First-principles data

crystal; functional; remark; log10 of the reverse rate constant in s⁻¹ at 300 °C, per site at unit coverages
the reaction Mo((CH3)3CN)* → Mo(CH3C(CH2)(CH3)N)* + H* on Mo(110); harmonic transition-state theory on RPBE//rev-vdW-DF2; the barrier may be too low, as DFT didn't follow the whole path; 5.9